{"compound": "Ca2AuZn2As3", "space_group": "P63/mmc", "method": "r²SCAN", "electrons per atom (filled shells, Au 5d)": 9.5, "band centre from the Fermi level (filled shells, Au 5d) [eV]": -5.73, "electrons per atom (filled shells, Zn 3d)": 10, "band centre from the Fermi level (filled shells, Zn 3d) [eV]": -8.16, "electrons per atom (filled shells, As 4s)": 1.8, "band centre from the Fermi level (filled shells, As 4s) [eV]": -11.82}
{"compound": "CuNi", "space_group": "Pmma, #51", "method": "r²SCAN", "electrons per atom (filled shells, Ni 3d)": 8.9, "band centre from the Fermi level (filled shells, Ni 3d) [eV]": -1.65, "electrons per atom (filled shells, Cu 3d)": 9.8, "band centre from the Fermi level (filled shells, Cu 3d) [eV]": -3.00}
{"compound": "C₁₂H₁₂N₂O₆", "space_group": "P1̄, #2", "method": "r2SCAN+rVV10", "electrons per atom (filled shells, N 2p)": 3.6, "band centre from the valence band top (filled shells, N 2p) [eV]": -6.56}
{"compound": "La3Pd8Zn", "space_group": "R3m", "method": "r²SCAN", "electrons per atom (filled shells, Zn 3d)": 10, "band centre from the Fermi level (filled shells, Zn 3d) [eV]": -7.42}
{"compound": "Ru₂Cs₃Cl₉", "space_group": "P6₃/mmc, #194", "method": "r2SCAN+rVV10", "electrons per atom (filled shells, Cs 5p)": 6.0, "band centre from the valence band top (filled shells, Cs 5p) [eV]": -7.13, "electrons per atom (filled shells, Ru 4d)": 6.6, "band centre from the valence band top (filled shells, Ru 4d) [eV]": -2.31, "electrons per atom (filled shells, Cl 3p)": 5.4, "band centre from the valence band top (filled shells, Cl 3p) [eV]": -2.98}
{"compound": "PaCsAt₆", "space_group": "R3̄m, #166", "method": "r2SCAN+rVV10", "electrons per atom (filled shells, Cs 5p)": 6.0, "band centre from the valence band top (filled shells, Cs 5p) [eV]": -8.58, "electrons per atom (filled shells, Pa 6d)": 2.8, "band centre from the valence band top (filled shells, Pa 6d) [eV]": -3.31, "electrons per atom (filled shells, Pa 5f)": 1.7, "band centre from the valence band top (filled shells, Pa 5f) [eV]": -1.29}
{"compound": "PbMn2SnO8", "space_group": "Cmmm", "method": "r2SCAN+U", "electrons per atom (filled shells, Pb 6s)": 0.8, "band centre from the valence band top (filled shells, Pb 6s) [eV]": -7.53, "electrons per atom (filled shells, Pb 6p)": 0.8, "band centre from the valence band top (filled shells, Pb 6p) [eV]": -4.03, "electrons per atom (filled shells, Mn 3d)": 4.7, "band centre from the valence band top (filled shells, Mn 3d) [eV]": -4.10}
{"compound": "FeRuPtAl", "space_group": "F-43m", "method": "r²SCAN", "electrons per atom (filled shells, Fe 3d)": 6.4, "band centre from the Fermi level (filled shells, Fe 3d) [eV]": -4.13, "electrons per atom (filled shells, Ru 4d)": 7.6, "band centre from the Fermi level (filled shells, Ru 4d) [eV]": -2.92, "electrons per atom (filled shells, Pt 5d)": 9.0, "band centre from the Fermi level (filled shells, Pt 5d) [eV]": -4.77}
{"compound": "CuCo₂La₂", "space_group": "Immm, #71", "method": "r²SCAN", "electrons per atom (filled shells, La 5d)": 2.5, "band centre from the Fermi level (filled shells, La 5d) [eV]": -2.16, "electrons per atom (filled shells, La 4f)": 0.2, "band centre from the Fermi level (filled shells, La 4f) [eV]": -1.56, "electrons per atom (filled shells, Co 3d)": 7.8, "band centre from the Fermi level (filled shells, Co 3d) [eV]": -1.97}
{"compound": "La3PtSi3", "space_group": "Imm2", "method": "r²SCAN", "electrons per atom (filled shells, Si 3p)": 2.9, "band centre from the Fermi level (filled shells, Si 3p) [eV]": -2.62}
{"compound": "ordered Sr₃Sb₁.₅As₀.₅", "space_group": "P2₁/c, #14", "method": "r2SCAN+rVV10", "electrons per atom (filled shells, Sb 5s)": 1.8, "band centre from the valence band top (filled shells, Sb 5s) [eV]": -7.77, "electrons per atom (filled shells, Sb 5p)": 4.9, "band centre from the valence band top (filled shells, Sb 5p) [eV]": -0.86, "electrons per atom (filled shells, As 4s)": 1.8, "band centre from the valence band top (filled shells, As 4s) [eV]": -9.20}
{"compound": "La4Te3", "space_group": "I-43d", "method": "r2SCAN+rVV10", "electrons per atom (filled shells, La 5d)": 2.4, "band centre from the Fermi level (filled shells, La 5d) [eV]": -2.31, "electrons per atom (filled shells, La 4f)": 0.2, "band centre from the Fermi level (filled shells, La 4f) [eV]": -2.02, "electrons per atom (filled shells, Te 5s)": 1.5, "band centre from the Fermi level (filled shells, Te 5s) [eV]": -12.24}
{"compound": "Sc₂HI₃", "space_group": "C2/m, #12", "method": "r2SCAN+rVV10", "electrons per atom (filled shells, Sc 3d)": 1.9, "band centre from the Fermi level (filled shells, Sc 3d) [eV]": -3.08, "electrons per atom (filled shells, H 1s)": 1.3, "band centre from the Fermi level (filled shells, H 1s) [eV]": -6.32, "electrons per atom (filled shells, I 5p)": 5.3, "band centre from the Fermi level (filled shells, I 5p) [eV]": -4.44}
{"compound": "SnCrAuSe₃", "space_group": "Cmcm, #63", "method": "r²SCAN", "electrons per atom (filled shells, Sn 5p)": 2.0, "electrons per atom (filled shells, Se 4p)": 4.6, "band centre from the Fermi level (filled shells, Se 4p) [eV]": -3.17}
{"compound": "ZnCaBaSb₂", "space_group": "Cmc2₁, #36", "method": "r2SCAN+rVV10", "electrons per atom (filled shells, Sb 5p)": 4.8, "band centre from the valence band top (filled shells, Sb 5p) [eV]": -1.99}
{"compound": "PbHgRb₂", "space_group": "Cmcm, #63", "method": "r²SCAN", "electrons per atom (filled shells, Pb 6p)": 3.7, "band centre from the valence band top (filled shells, Pb 6p) [eV]": -1.08}
{"compound": "C₁₁H₉Cl₂NO₆", "space_group": "P1̄, #2", "method": "r2SCAN+rVV10", "electrons per atom (filled shells, N 2p)": 3.2, "band centre from the valence band top (filled shells, N 2p) [eV]": -7.05, "electrons per atom (filled shells, Cl 3p)": 5.0, "band centre from the valence band top (filled shells, Cl 3p) [eV]": -3.48}
{"compound": "Ti4GeC3", "space_group": "P63/mmc", "method": "r²SCAN", "electrons per atom (filled shells, Ti 3d)": 2.8, "band centre from the Fermi level (filled shells, Ti 3d) [eV]": -3.10, "electrons per atom (filled shells, Ge 4s)": 1.5, "band centre from the Fermi level (filled shells, Ge 4s) [eV]": -8.78, "electrons per atom (filled shells, Ge 4p)": 2.9, "band centre from the Fermi level (filled shells, Ge 4p) [eV]": -3.24}
{"compound": "Zn₃PtY₄", "space_group": "P4/mmm, #123", "method": "r²SCAN", "electrons per atom (filled shells, Y 4d)": 2.4, "band centre from the Fermi level (filled shells, Y 4d) [eV]": -2.03, "electrons per atom (filled shells, Pt 5d)": 9.0, "band centre from the Fermi level (filled shells, Pt 5d) [eV]": -3.47, "electrons per atom (filled shells, Zn 3d)": 9.9, "band centre from the Fermi level (filled shells, Zn 3d) [eV]": -7.23}
{"compound": "GaPtNiY", "space_group": "P6₃mc, #186", "method": "r²SCAN", "electrons per atom (filled shells, Ga 4s)": 1.2, "band centre from the Fermi level (filled shells, Ga 4s) [eV]": -7.17, "electrons per atom (filled shells, Ga 4p)": 2.4, "band centre from the Fermi level (filled shells, Ga 4p) [eV]": -3.34}
{"compound": "PdSbS", "space_group": "Pca2₁, #29", "method": "r²SCAN", "electrons per atom (filled shells, Pd 4d)": 9.1, "band centre from the Fermi level (filled shells, Pd 4d) [eV]": -3.69, "electrons per atom (filled shells, Sb 5s)": 1.7, "band centre from the Fermi level (filled shells, Sb 5s) [eV]": -9.48, "electrons per atom (filled shells, Sb 5p)": 2.9, "band centre from the Fermi level (filled shells, Sb 5p) [eV]": -4.05}
{"compound": "Ta₃PuTl₂O₁₂", "space_group": "R3̄m, #166", "method": "r2SCAN+U", "electrons per atom (filled shells, Pu 5f)": 4.7, "band centre from the valence band top (filled shells, Pu 5f) [eV]": -2.24, "electrons per atom (filled shells, Ta 5d)": 2.3, "band centre from the valence band top (filled shells, Ta 5d) [eV]": -3.60, "electrons per atom (filled shells, O 2p)": 4.7, "band centre from the valence band top (filled shells, O 2p) [eV]": -2.27}
{"compound": "NpKCsCl₆", "space_group": "P3̄1c, #163", "method": "r2SCAN+U", "electrons per atom (filled shells, Cs 5p)": 6.0, "band centre from the valence band top (filled shells, Cs 5p) [eV]": -6.29, "electrons per atom (filled shells, K 3p)": 6.0, "band centre from the valence band top (filled shells, K 3p) [eV]": -11.98, "electrons per atom (filled shells, Np 6d)": 2.1, "electrons per atom (filled shells, Np 5f)": 3.8}
{"compound": "BaGeRuO₅", "space_group": "C2/c, #15", "method": "r²SCAN", "electrons per atom (filled shells, Ru 4d)": 5.9, "band centre from the valence band top (filled shells, Ru 4d) [eV]": -3.44, "electrons per atom (filled shells, O 2p)": 5.0, "band centre from the valence band top (filled shells, O 2p) [eV]": -3.94}
{"compound": "Ni₅AsSe₂", "space_group": "I4/mmm, #139", "method": "r2SCAN+rVV10", "electrons per atom (filled shells, Ni 3d)": 8.8, "band centre from the Fermi level (filled shells, Ni 3d) [eV]": -2.29, "electrons per atom (filled shells, As 4s)": 1.7, "band centre from the Fermi level (filled shells, As 4s) [eV]": -13.07, "electrons per atom (filled shells, As 4p)": 3.8, "band centre from the Fermi level (filled shells, As 4p) [eV]": -6.02}
{"compound": "C4H10ClNO2", "space_group": "P21/c", "method": "r2SCAN+rVV10", "electrons per atom (filled shells, N 2p)": 3.8, "band centre from the valence band top (filled shells, N 2p) [eV]": -7.07, "electrons per atom (filled shells, Cl 3p)": 5.7, "band centre from the valence band top (filled shells, Cl 3p) [eV]": -0.31}
{"compound": "UGd₂Se₅", "space_group": "Pnma, #62", "method": "r²SCAN", "electrons per atom (filled shells, Gd 5d)": 1.8, "electrons per atom (filled shells, Gd 4f)": 7.1, "band centre from the valence band top (filled shells, Gd 4f) [eV]": -5.90, "electrons per atom (filled shells, U 6d)": 2.4, "electrons per atom (filled shells, U 5f)": 2.9, "band centre from the valence band top (filled shells, U 5f) [eV]": -0.93}
{"compound": "PmAsO₄", "space_group": "I4₁/amd, #141", "method": "r²SCAN", "electrons per atom (filled shells, O 2p)": 4.9, "band centre from the valence band top (filled shells, O 2p) [eV]": -1.85}
{"compound": "Al₄GaPd₃La₂", "space_group": "P4̄m2, #115", "method": "r²SCAN", "electrons per atom (filled shells, La 5d)": 2.1, "band centre from the Fermi level (filled shells, La 5d) [eV]": -2.18, "electrons per atom (filled shells, La 4f)": 0.1, "band centre from the Fermi level (filled shells, La 4f) [eV]": -1.74, "electrons per atom (filled shells, Pd 4d)": 9.3, "band centre from the Fermi level (filled shells, Pd 4d) [eV]": -3.56}
{"compound": "USr₂Li₂Te₅", "space_group": "C2/m, #12", "method": "r2SCAN+rVV10", "electrons per atom (filled shells, U 6d)": 2.4, "electrons per atom (filled shells, U 5f)": 3.0, "band centre from the valence band top (filled shells, U 5f) [eV]": -0.78, "electrons per atom (filled shells, Te 5s)": 1.8, "band centre from the valence band top (filled shells, Te 5s) [eV]": -10.51, "electrons per atom (filled shells, Te 5p)": 4.9}
{"compound": "Ca₁₂P₅N₂", "space_group": "C2/m, #12", "method": "r2SCAN+rVV10", "electrons per atom (filled shells, P 3p)": 4.9, "band centre from the Fermi level (filled shells, P 3p) [eV]": -2.71, "electrons per atom (filled shells, N 2p)": 4.9, "band centre from the Fermi level (filled shells, N 2p) [eV]": -2.65}
{"compound": "In2UI4Cl2", "space_group": "C2/m", "method": "r2SCAN+rVV10", "electrons per atom (filled shells, I 5p)": 5.2, "band centre from the valence band top (filled shells, I 5p) [eV]": -2.11, "electrons per atom (filled shells, Cl 3p)": 5.3, "band centre from the valence band top (filled shells, Cl 3p) [eV]": -3.39}